First-principles data

Al3Sc [Pm-3m, cubic], Ti dopant on a Sc site (TiSc); RPBE (remark: not checked against measurements); formation energy relative to that of Ti's most stable site (extreme Al-rich limit, where a native defect costs no energy): 0.00 eV; formation energy relative to that of Ti's most stable site (extreme Sc-rich limit, where a native defect costs no energy): 0.48 eV; formation energy relative to that of Ti's most stable site (chemical potentials midway between their two extremes): 0.00 eV
NiSi2 [Fm-3m, cubic], Ti interstitial (Ti_i); DFT-r2SCAN (remark: not checked against measurements; the real crystal may never be dilute in its defects); formation energy relative to that of Ti's most stable site (extreme Ni-rich limit, where a native defect costs no energy): 0.28 eV; formation energy relative to that of Ti's most stable site (extreme Si-rich limit, where a native defect costs no energy): 0.08 eV; formation energy relative to that of Ti's most stable site (chemical potentials midway between their two extremes): 0.00 eV